Computed values

Crystal	Space group	System	Theory	N(E) within ~0.4 eV of E$_{F}$ [states/eV per atom]
Si$_{2}$CGe	P3m1	neutral Ge monovacancy ($\mathrm{V_{Ge}}$) (site 1 of 3), cell size N$_{atoms}$ = 36	PBE	0.180